Simulation summary

Crystal, Space group, Theory, Result
Al3 Ni1 Zr2, R-3m, SevenNet-l3i5 (machine-learned potential), average volume per atom 16.8 A^3/atom
Ga1 Li2 Se4 Tl1, I-42m, PET-MAD-S 1.6 (machine-learned potential), lowest ω_opt(Γ) (< 0 if imaginary) 56.60 cm^-1
Ca2 I6 Mn1, R-3, PBEsol+U+SOC, largest local spin magnetic moment μ_spin 4.601 Bohr magnetons; highest atom-resolved orbital moment m_L in absolute value 0.010 Bohr magnetons
Co1 Cu3 Ni4, P4/mmm, EAM (force field), single-crystal elastic constant C44 108.0 GPa; Poisson's ratio (Hill) 0.290; v_L (polycrystal) 5.315 km s⁻¹; v_t (polycrystal) 2.888 km s⁻¹; Debye temperature (elastic) 427.9 K